Simulation summary

- Rb2PdCr2Te4 (No. 69): r2SCAN+rVV10 calculated band gap 0.61 eV
- AlRh3O6 (No. 146): HSE06 calculated band gap 3.11 eV